bare rutile TiO2(110), ordered monolayer of the phosphonic acid C6H6F9O3P (R-PO(OH)2 → RPO3H* + H*, R = 1H,1H,2H,2H-perfluorohexyl, H* on a surface anion), 2-molecule cell, 2.09 molecules/nm²
functional: BEEF-vdW on rev-vdW-DF2 geometries
remark: not checked against measurements; sensitive to the slab's thickness
reaction energy per molecule (from the uncoated surface and the gas, negative if favourable): -2.41 eV

adsorbate-free Ni(111) surface, ordered monolayer of the carboxylic acid C7HF5O2 (R-COOH → RCOO* + ½ H2, R = pentafluorophenyl), 2-molecule cell, 3.85 molecules/nm²
functional: r2SCAN+rVV10 on rev-vdW-DF2 geometries
remark: not checked against measurements
reaction energy per molecule (from the uncoated surface and the gas, negative if favourable): -1.76 eV
work function of the uncoated surface: 5.01 eV

adsorbate-free Pt(111) surface, ordered monolayer of the phosphonic acid C18H39O3P (R-PO(OH)2 → RPO3H* + ½ H2, R = octadecyl), 2-molecule cell, 4.28 molecules/nm²
functional: rev-vdW-DF2
remark: not checked against measurements
reaction energy per molecule (from the uncoated surface and the gas, negative if favourable): -2.21 eV
reaction energy per area (from the uncoated surface and the gas, negative if favourable): -9.5 eV/nm²
work function of the uncoated surface: 5.98 eV

adsorbate-free Ir(111) surface, ordered monolayer of the amine C6H7N (R-NH2 → RNH2*, R = phenyl), 2-molecule cell, 5.24 molecules/nm²
functional: r2SCAN+rVV10 on rev-vdW-DF2 geometries
remark: not checked against measurements; a thicker slab probably binds a little more strongly; not every molecule is bonded to the surface
reaction energy per molecule (from the uncoated surface and the gas, negative if favourable): -1.12 eV